DFT results

1. wurtzite AlN [#186], vacancy–Zn defect pair (Va(Al)–Zn(Al)), charge -1, spin 3/2, about Cs symmetry, nucleus: Al with 4 N at 1.84 to 1.89 Å, 1.84 Å from the atom with the most spin, mean of 2 alike: DD-PBE0 on HSE06 geometries (remark: the isotropic part lacks core polarization) isotropic hyperfine parameter a for ²⁷Al -9.16 MHz, ²⁷Al dipolar hyperfine coupling b (A_∥ = a_iso + 2b) 0.51 MHz